First-principles data

orthorhombic YSc2AlN4 (Pmm2, #25) by DFT (PBE) (remark: doubtful: it includes the strain energy of another functional's geometry) -> mixing enthalpy with respect to Pmmm YSc3N4 and Pmmm YAl3N4 64.84 meV atom⁻¹